First-principles data

When ordered Zr0.5Ti0.5Co [P4/mmm] (P4/mmm ordering, 33% unlike pairs) is calculated with RPA@PBEsol (remark: doubtful: it includes the strain energy of another functional's geometry), the ΔE relative to the Fm-3m configuration is 9.436 meV/atom.